First-principles data

A loss peak (mostly the symmetric C-H stretch of CH2 bonded to C and three Ru) in the infrared difference spectrum (after less before, reacting groups only, field normal to the surface, 20 cm-1 line width) of the step ZnEt* → Zn* + Et* (earlier: ZnEt2 dissociates at its bond to Et) on bare Ru(0001) surface (1.0 nm² cell) was studied in r²SCAN+rVV10 (remark: not checked against measurements; the product may have lower forms), where its loss of infrared intensity per cell, expressed as that of a single line of equal height equals 1.3 km/mol.

A loss peak (mostly the Si-H stretch of SiH bonded to three Si) in the infrared difference spectrum (after less before, reacting groups only, field normal to the surface, 20 cm-1 line width) of the step SiH3CH3(g) → SiH3* + CH3* (at two bonded surface atoms (bare Si and bare Si)) on H/Si(110) (H-capped everywhere but the reacting site) (1.3 nm² cell) was studied in r²SCAN+rVV10 (remark: not checked against measurements; the product may have lower forms), where its loss of infrared intensity per cell, expressed as that of a single line of equal height equals 14 km/mol.